Calculated properties

ωB97M-V//ωB97X-D3(BJ) run on HfCl₃(NiPr₂)⁺(g) → HfCl₃(g) + NiPr₂⁺(g, rearranged) (remark: not checked against measurements) finished: E_diss at 0 K = 0.69 eV
ωB97M-V//ωB97X-D3(BJ) run on gas-phase dissociation AlCl2(hmds)⁺ → AlCl2 + hmds⁺ (rearranged), hmds: bis(trimethylsilyl)amido (remark: not checked against measurements) finished: E_diss at 0 K = 2.00 eV
ωB97M-V//ωB97X-D3(BJ) run on gas-phase dissociation Si(allyl)Cl3⁻ → Si(allyl)Cl2⁻ + Cl (remark: not checked against measurements) finished: E_diss at 0 K = 2.73 eV
ωB97M-V//ωB97X-D3(BJ) run on the gas-phase dissociation VCpF⁺ → VF⁺ + Cp (remark: not checked against measurements; unsure, as CCSD(T) disagrees) finished: E_diss at 0 K = 4.61 eV
ωB97M-V//ωB97X-D3(BJ) run on gas-phase dissociation GaMe2(iPr-amd)⁺ → GaMe(iPr-amd)⁺ + CH3, iPr-amd: N,N'-diisopropylacetamidinato (remark: not checked against measurements) finished: E_diss at 0 K = 1.09 eV
ωB97M-V//ωB97X-D3(BJ) run on gas-phase dissociation MoCl2(NCMe)⁻ → MoCl(NCMe)⁻ (rearranged) + Cl, NCMe: acetonitrile (remark: not checked against measurements; a ground state's spin is unsure; the ion may have a lower form) finished: E_diss at 0 K = 4.49 eV
ωB97M-V//ωB97X-D3(BJ) run on gas-phase dissociation TiH(iPr)3⁺ (rearranged) → TiH(iPr)2 + iPr⁺ (remark: not checked against measurements) finished: E_diss at 0 K = 3.92 eV
ωB97M-V//ωB97X-D3(BJ) run on the gas-phase dissociation TeCl(NEt2)⁻ → TeCl + NEt2⁻ (remark: not checked against measurements) finished: E_diss at 0 K = 2.73 eV
ωB97M-V//ωB97X-D3(BJ) run on gas-phase dissociation GeH3(hmds)⁻ → GeH3 + hmds⁻, hmds: bis(trimethylsilyl)amido (remark: not checked against measurements; the ion is at best metastable) finished: E_diss at 0 K = 0.68 eV
ωB97M-V//ωB97X-D3(BJ) run on gas-phase dissociation Zr(OMe)4(SMe2)⁺ → Zr(OMe)4⁺ + Me2S (remark: not checked against measurements) finished: E_diss at 0 K = 1.51 eV
ωB97M-V//ωB97X-D3(BJ) run on the gas-phase dissociation YH(tBu)2⁻ (rearranged) → Y(tBu)2⁻ (rearranged) + H (remark: not checked against measurements) finished: E_diss at 0 K = 2.82 eV
ωB97M-V//ωB97X-D3(BJ) run on gas-phase dissociation Co(CO)2(NO)(NCMe)⁺ → Co(CO)2(NCMe)⁺ (rearranged) + NO, NCMe: acetonitrile (remark: not checked against measurements; spin-contaminated) finished: E_diss at 0 K = 0.73 eV
ωB97M-V//ωB97X-D3(BJ) run on gas-phase dissociation MnCp(CO)(PF3)⁺ → MnCp(CO)⁺ + PF3 (remark: not checked against measurements; a ground state's spin is unsure) finished: E_diss at 0 K = 0.36 eV
ωB97M-V//ωB97X-D3(BJ) run on gas-phase dissociation W(CO)4(thf)⁺ → W(CO)4 + THF⁺, thf: tetrahydrofuran (remark: not checked against measurements; far from the other functionals) finished: E_diss at 0 K = 3.98 eV
ωB97M-V//ωB97X-D3(BJ) run on the gas-phase dissociation BMe2(NiPr2)⁺ → BMe(NiPr2) + CH3⁺ (remark: not checked against measurements) finished: E_diss at 0 K = 6.16 eV
ωB97M-V//ωB97X-D3(BJ) run on gas-phase dissociation YCl3(py)⁻ → YCl2(py) + Cl⁻, py: pyridine (remark: not checked against measurements) finished: E_diss at 0 K = 3.08 eV
ωB97M-V//ωB97X-D3(BJ) run on the gas-phase dissociation S(OEt)2⁺ → S(OEt) + OEt⁺ (rearranged) (remark: not checked against measurements) finished: E_diss at 0 K = 1.08 eV
ωB97M-V//ωB97X-D3(BJ) run on the gas-phase dissociation MgCp(SiMe3)⁻ → Mg(SiMe3) + Cp⁻ (remark: not checked against measurements; the ion is at best metastable) finished: E_diss at 0 K = 1.82 eV
ωB97M-V//ωB97X-D3(BJ) run on dissociation of gaseous WF₅(NiPr₂)⁺ into WF₄(NiPr₂) and F⁺ (remark: not checked against measurements; the ion is at best metastable) finished: E_diss at 0 K = 12.88 eV
ωB97M-V//ωB97X-D3(BJ) run on gas-phase dissociation Nb(SiMe3)Cl4⁻ → Nb(SiMe3)Cl3 + Cl⁻ (remark: not checked against measurements) finished: E_diss at 0 K = 2.47 eV
ωB97M-V//ωB97X-D3(BJ) run on gas-phase dissociation ScEt2(OH)⁻ (rearranged) → ScEt(OH)⁻ + C2H5 (remark: not checked against measurements) finished: E_diss at 0 K = 2.37 eV
ωB97M-V//ωB97X-D3(BJ) run on the gas-phase dissociation Mg(OH)(acac)⁻ → Mg(acac)⁻ + OH, acac: acetylacetonato (remark: not checked against measurements) finished: E_diss at 0 K = 4.56 eV
ωB97M-V//ωB97X-D3(BJ) run on gas-phase dissociation Ti(OMe)4(OMe2)⁻ → Ti(OMe)3(OMe2)⁻ (as loosely held pieces) + OCH3 (remark: not checked against measurements) finished: E_diss at 0 K = 4.36 eV
ωB97M-V//ωB97X-D3(BJ) run on the gas-phase dissociation Ti(NHMe)(NMe2)3⁺ → Ti(NMe2)3 + NHMe⁺ (rearranged) (remark: not checked against measurements) finished: E_diss at 0 K = 2.58 eV
ωB97M-V//ωB97X-D3(BJ) run on gas-phase dissociation TiCl3(dmp)⁻ → TiCl2(dmp)⁻ + Cl, dmp: 3-dimethylaminopropyl (remark: not checked against measurements) finished: E_diss at 0 K = 4.79 eV
ωB97M-V//ωB97X-D3(BJ) run on the gas-phase dissociation MgPhCl⁺ (rearranged) → MgCl⁺ + Ph (remark: not checked against measurements) finished: E_diss at 0 K = 2.49 eV
ωB97M-V//ωB97X-D3(BJ) run on the gas-phase dissociation SbH(NEtMe)2⁻ → Sb(NEtMe)2⁻ + H (remark: not checked against measurements; the ion is at best metastable) finished: E_diss at 0 K = 1.57 eV
ωB97M-V//ωB97X-D3(BJ) run on gas-phase dissociation Pd(OH)(hfac)⁻ → Pd(hfac)⁻ + OH, hfac: hexafluoroacetylacetonato (remark: not checked against measurements) finished: E_diss at 0 K = 3.33 eV
ωB97M-V//ωB97X-D3(BJ) run on gas-phase fragmentation [SnCl₄(PH₃)]⁻ (weakly associated fragments) → [SnCl₄]⁻ + PH₃ (remark: not checked against measurements) finished: E_diss at 0 K = 0.14 eV
ωB97M-V//ωB97X-D3(BJ) run on gas-phase dissociation RhCp(NCMe)⁺ (rearranged) → Rh(NCMe) + Cp⁺, NCMe: acetonitrile (remark: not checked against measurements) finished: E_diss at 0 K = 5.79 eV
ωB97M-V//ωB97X-D3(BJ) run on gas-phase dissociation ScEt2(OH)⁻ (rearranged) → ScEt2 + OH⁻ (remark: not checked against measurements) finished: E_diss at 0 K = 4.22 eV
ωB97M-V//ωB97X-D3(BJ) run on gas-phase dissociation MnCp(CO)(CNMe)⁺ → MnCp(CNMe)⁺ + CO, CNMe: methyl isocyanide (remark: not checked against measurements; a ground state's spin is unsure) finished: E_diss at 0 K = 0.27 eV